First-principles data

Compound	System	Functional	Remark	Result
amorphous Ga-Zn-O with Ga:Zn = 1:2	O atom (bonded to 1 Ga and 3 Zn at 1.90 to 2.30 Å) (the higher in coupling of 2 such), defect-free, quenched sample 5	LAK on r2SCAN geometries	such values missed their lab check; a learned potential made the glass	quadrupole coupling C_Q of ¹⁷O 4.66 MHz
amorphous In-Zn-O with In:Zn = 5:1	O atom (bonded to 3 In and 1 Zn at 2.03 to 2.39 Å), defect-free, quenched sample 4	r2SCAN with semicore states	such values missed their lab check; a learned potential made the glass	quadrupole coupling C_Q of ¹⁷O 4.50 MHz
amorphous multicomponent oxide with In, Ga and Zn cations in a mole ratio of 1:3:6	O atom (bonded to 2 Ga and 1 Zn; 3.88 Å from the defect) at interstitial H (charge -1; as a hydroxyl; nearest metals Ga at 2.3 Å, Zn at 2.3 Å, Zn at 2.6 Å, Zn at 2.7 Å and Zn at 2.8 Å)	HSE06 on r2SCAN geometries	such values missed their lab check; a learned potential made the glass; metals trap two of the electrons, and in HSE06 such forms are almost never as stable as charge +1	quadrupole coupling C_Q of ¹⁷O 4.48 MHz
amorphous In-Ga-O with In:Ga = 1:2	O atom (bonded to 3 Ga; 3.10 Å from the defect) at an O vacancy (charge +2; the missing O was bonded to 1 In and 2 Ga; nearest metals Ga at 2.1 Å, Ga at 2.4 Å, Ga at 2.8 Å, In at 3.2 Å and Ga at 3.4 Å)	r²SCAN	such values missed their lab check; a learned potential made the glass; includes a lasting rearrangement of the glass	quadrupole coupling C_Q of ¹⁷O 6.22 MHz; field-gradient asymmetry η 0.22
amorphous multicomponent oxide with In, Ga and Zn cations in a mole ratio of 1:4:1	O atom (bonded to 1 In, 2 Ga and 1 Zn; 3.68 Å from the defect) at an O vacancy (charge +2; the missing O was bonded to 2 Ga and 1 Zn; nearest metals Ga at 2.0 Å, Ga at 2.3 Å, Ga at 2.6 Å, Zn at 2.7 Å and In at 3.4 Å)	r²SCAN	such values missed their lab check; a learned potential made the glass; includes a lasting rearrangement of the glass	quadrupole coupling C_Q of ¹⁷O -2.26 MHz; field-gradient asymmetry η 0.84
amorphous Ga2O3	O atom (bonded to 3 Ga at 1.84 to 2.01 Å), defect-free, quenched sample 6	LAK on r2SCAN geometries	such values missed their lab check; a learned potential made the glass	quadrupole coupling C_Q of ¹⁷O 5.67 MHz
amorphous In-Zn oxide (In:Zn = 1:5)	O atom (bonded to 4 Zn; 2.94 Å from the defect) at an O vacancy holding one H (charge +1; as H on metal; the missing O was bonded to 4 Zn; nearest metals Zn at 1.9 Å, Zn at 2.0 Å, Zn at 2.2 Å, Zn at 2.3 Å and Zn at 2.7 Å)	LAK on r2SCAN geometries	such values missed their lab check; a learned potential made the glass	quadrupole coupling C_Q of ¹⁷O 2.62 MHz
amorphous Ga-Zn-O with Ga:Zn = 5:1	O atom (neighbours Ga at 1.91 Å (which has 4 O), Ga at 1.92 Å (4 O), Ga at 1.95 Å (5 O); 1.63 Å from the defect) at an O vacancy (charge +2; the missing O was bonded to 2 Ga and 1 Zn; nearest metals Ga at 1.8 Å, Zn at 2.4 Å, Ga at 2.5 Å, Ga at 3.2 Å and Ga at 3.5 Å)	HSE06 on r2SCAN geometries	such values missed their lab check; a learned potential made the glass	quadrupole coupling C_Q of ¹⁷O 6.17 MHz; field-gradient asymmetry η 0.06
amorphous In-Ga-Zn oxide (In:Ga:Zn = 3:2:1)	O atom (bonded to 2 In, 1 Ga and 1 Zn; 2.83 Å from the defect) at interstitial H (charge -1; as a hydroxyl; nearest metals In at 2.6 Å, Zn at 2.6 Å, In at 2.7 Å, Ga at 2.8 Å and Ga at 3.0 Å)	r²SCAN	such values missed their lab check; a learned potential made the glass; it may ionize in a larger cell; metals trap two of the electrons, and in HSE06 such forms are almost never as stable as charge +1	quadrupole coupling C_Q of ¹⁷O -2.26 MHz; field-gradient asymmetry η 0.48
amorphous In-Zn-O with In:Zn = 1:2	O atom (bonded to 4 Zn; 3.15 Å from the defect) at an O vacancy (charge 0; the missing O was bonded to 1 In and 3 Zn; nearest metals Zn at 1.7 Å, In at 2.4 Å, Zn at 2.4 Å, Zn at 2.7 Å and Zn at 3.0 Å)	LAK on r2SCAN geometries	such values missed their lab check; a learned potential made the glass	quadrupole coupling C_Q of ¹⁷O 1.60 MHz
amorphous multicomponent oxide with In, Ga and Zn cations in a mole ratio of 1:2:1	O atom (bonded to 1 In, 1 Ga and 2 Zn; 3.32 Å from the defect) at interstitial H (charge +1; as a hydroxyl; nearest metals Ga at 2.5 Å, Ga at 2.5 Å, Zn at 2.9 Å, In at 3.0 Å and In at 3.9 Å)	r²SCAN	such values missed their lab check; a learned potential made the glass	quadrupole coupling C_Q of ¹⁷O 1.54 MHz; field-gradient asymmetry η 0.16
amorphous In-Zn-O with In:Zn = 1:1	O atom (bonded to 3 In at 2.01 to 2.10 Å), defect-free, quenched sample 7	r2SCAN with semicore states	such values missed their lab check; a learned potential made the glass	quadrupole coupling C_Q of ¹⁷O 5.78 MHz
amorphous multicomponent oxide with In, Ga and Zn cations in a mole ratio of 5:1:3	O atom (bonded to 4 In; to 3 In without the defect; 2.93 Å from the defect) at an O vacancy holding one H (charge -1; as H on metal; the missing O was bonded to 2 In and 2 Zn; nearest metals In at 1.6 Å, In at 2.0 Å, Zn at 2.1 Å, Zn at 3.2 Å and Zn at 3.5 Å)	r²SCAN	such values missed their lab check; a learned potential made the glass; metals trap two of the electrons, and in HSE06 such forms are almost never as stable as charge +1	quadrupole coupling C_Q of ¹⁷O 1.49 MHz; field-gradient asymmetry η 0.43
amorphous In-Ga-O with In:Ga = 2:1	O atom (bonded to 3 In and 1 Ga at 1.89 to 2.44 Å), defect-free, quenched sample 6	r2SCAN with semicore states	such values missed their lab check; a learned potential made the glass	quadrupole coupling C_Q of ¹⁷O -2.74 MHz
amorphous In-Ga-O with In:Ga = 1:1	O atom (bonded to 1 In and 2 Ga; to 2 In and 2 Ga without the defect; 2.91 Å from the defect) at interstitial H (charge -1; as a hydroxyl; nearest metals Ga at 2.3 Å, Ga at 2.6 Å, In at 2.6 Å, Ga at 2.6 Å and In at 2.7 Å)	HSE06 on r2SCAN geometries	such values missed their lab check; a learned potential made the glass; metals trap two of the electrons, and in HSE06 such forms are almost never as stable as charge +1; includes a lasting rearrangement of the glass	quadrupole coupling C_Q of ¹⁷O 5.44 MHz
amorphous multicomponent oxide with In, Ga and Zn cations in a mole ratio of 2:1:1	O atom (bonded to 2 In and 2 Zn; 3.97 Å from the defect) at an O vacancy holding one H (charge -1; as H on metal; the missing O was bonded to 2 In and 1 Ga; nearest metals In at 2.0 Å, In at 2.1 Å, Ga at 2.1 Å, Zn at 2.7 Å and Zn at 3.2 Å)	r²SCAN	such values missed their lab check; a learned potential made the glass; it may ionize in a larger cell; metals trap two of the electrons, and in HSE06 such forms are almost never as stable as charge +1	quadrupole coupling C_Q of ¹⁷O -4.02 MHz; field-gradient asymmetry η 0.69
amorphous InGaZnO4 of low density (5.53 g/cm³)	O atom (bonded to 2 In and 1 Ga; 3.79 Å from the defect) at an O vacancy with one H 2.5 Å away (charge -1; as H on metal; the missing O was bonded to 4 In; the metals nearest to the vacant site are In at 1.9 Å, In at 2.0 Å, In at 2.5 Å, In at 2.7 Å and Ga at 3.6 Å)	LAK on r2SCAN geometries	such values missed their lab check; a learned potential made the glass; metals trap two of the electrons, and in HSE06 such forms are almost never as stable as charge +1; includes a lasting rearrangement of the glass	quadrupole coupling C_Q of ¹⁷O 6.39 MHz
amorphous In-Ga-O with In:Ga = 1:5	O atom (bonded to 3 Ga at 1.87 to 1.88 Å), defect-free, quenched sample 3	r2SCAN with semicore states	such values missed their lab check; a learned potential made the glass	quadrupole coupling C_Q of ¹⁷O 6.14 MHz
amorphous Ga-Zn-O with Ga:Zn = 1:1	O atom (bonded to 2 Ga and 1 Zn; 2.96 Å from the defect) at an O vacancy (charge 0; the missing O was bonded to 2 Ga and 1 Zn; nearest metals Zn at 1.4 Å, Ga at 1.7 Å, Ga at 3.0 Å, Ga at 3.1 Å and Ga at 3.4 Å)	r²SCAN	such values missed their lab check; a learned potential made the glass	quadrupole coupling C_Q of ¹⁷O 5.82 MHz; field-gradient asymmetry η 0.62
amorphous multicomponent oxide with In, Ga and Zn cations in a mole ratio of 5:1:6	O atom (bonded to 2 In and 1 Zn; 3.51 Å from the defect) at an O vacancy (charge 0; the missing O was bonded to 4 Zn; nearest metals Zn at 1.5 Å, Zn at 1.6 Å, Zn at 1.7 Å, Zn at 2.9 Å and Zn at 3.2 Å)	r²SCAN	such values missed their lab check; a learned potential made the glass; the sign means little, as η is near 1	quadrupole coupling C_Q of ¹⁷O 4.76 MHz; field-gradient asymmetry η 0.95
amorphous multicomponent oxide with In, Ga and Zn cations in a mole ratio of 3:1:1	O atom (bonded to 2 In and 3 Zn; to 1 In and 3 Zn without the defect; 3.87 Å from the defect) at an O vacancy holding two H (charge +2; as one H on metal and a hydroxyl; the missing O was bonded to 1 In and 2 Ga; nearest metals Ga at 1.9 Å, Ga at 2.2 Å, In at 2.8 Å, In at 3.4 Å and In at 3.5 Å)	LAK on r2SCAN geometries	such values missed their lab check; a learned potential made the glass	quadrupole coupling C_Q of ¹⁷O 2.79 MHz
amorphous In-Ga oxide (In:Ga = 3:1)	O atom (bonded to 3 In at 2.06 to 2.17 Å), defect-free, quenched sample 8	LAK on r2SCAN geometries	such values missed their lab check; a learned potential made the glass	quadrupole coupling C_Q of ¹⁷O -3.03 MHz
amorphous multicomponent oxide with In, Ga and Zn cations in a mole ratio of 4:1:1	O atom (bonded to 2 In, 1 Ga and 1 Zn; 2.96 Å from the defect) at an O vacancy with one H 3.6 Å away (charge -1; as H on metal; the missing O was bonded to 2 In, 1 Ga and 1 Zn; the metals nearest to the vacant site are Zn at 1.8 Å, In at 1.8 Å, Zn at 2.5 Å, In at 2.7 Å and In at 3.5 Å)	LAK on r2SCAN geometries	such values missed their lab check; a learned potential made the glass; it may ionize in a larger cell; metals trap two of the electrons, and in HSE06 such forms are almost never as stable as charge +1	quadrupole coupling C_Q of ¹⁷O 2.35 MHz
In2O3 (amorphous)	O atom (bonded to 4 In; 3.92 Å from the defect) at interstitial H (charge -1; as a hydroxyl; nearest metals In at 2.5 Å, In at 2.6 Å, In at 2.6 Å, In at 2.7 Å and In at 3.0 Å)	r²SCAN	such values missed their lab check; a learned potential made the glass; it may ionize in a larger cell; metals trap two of the electrons, and in HSE06 such forms are almost never as stable as charge +1; includes a lasting rearrangement of the glass	quadrupole coupling C_Q of ¹⁷O 1.71 MHz; field-gradient asymmetry η 0.67
amorphous In-Zn oxide (In:Zn = 2:1)	O atom (bonded to 3 In and 1 Zn at 2.09 to 2.46 Å), defect-free, quenched sample 7	r2SCAN with semicore states	such values missed their lab check; a learned potential made the glass	quadrupole coupling C_Q of ¹⁷O 2.34 MHz
amorphous Ga-Zn-O with Ga:Zn = 1:5	O atom (bonded to 4 Zn; 2.70 Å from the defect) at interstitial H (charge -1; as H on metal; nearest metals Zn at 1.7 Å, Ga at 1.8 Å, Zn at 2.2 Å, Zn at 3.0 Å and Zn at 3.1 Å)	LAK on r2SCAN geometries	such values missed their lab check; a learned potential made the glass; usually not the lowest form at this charge; the sign means little, as η is near 1	quadrupole coupling C_Q of ¹⁷O -1.70 MHz
amorphous Ga-Zn-O with Ga:Zn = 2:1	O atom (bonded to 2 Ga and 1 Zn; 3.09 Å from the defect) at interstitial H (charge -1; as a hydroxyl; nearest metals Ga at 2.5 Å, Zn at 2.5 Å, Zn at 2.5 Å, Ga at 3.0 Å and Ga at 3.0 Å)	LAK on r2SCAN geometries	such values missed their lab check; a learned potential made the glass; metals trap two of the electrons; includes a lasting rearrangement of the glass	quadrupole coupling C_Q of ¹⁷O 4.91 MHz
amorphous In-Ga-Zn oxide (In:Ga:Zn = 10:1:1)	O atom (bonded to 4 In at 2.03 to 2.48 Å), defect-free, quenched sample 6	LAK on r2SCAN geometries	such values missed their lab check; a learned potential made the glass	quadrupole coupling C_Q of ¹⁷O 1.98 MHz
amorphous multicomponent oxide with In, Ga and Zn cations in a mole ratio of 1:3:2	O atom (bonded to 3 Ga; 2.77 Å from the defect) at interstitial H (charge -1; as H on metal; nearest metals Ga at 1.8 Å, In at 1.9 Å, Ga at 3.1 Å, Ga at 3.3 Å and Ga at 3.3 Å)	LAK on r2SCAN geometries	such values missed their lab check; a learned potential made the glass; usually not the lowest form at this charge; includes a lasting rearrangement of the glass	quadrupole coupling C_Q of ¹⁷O 5.98 MHz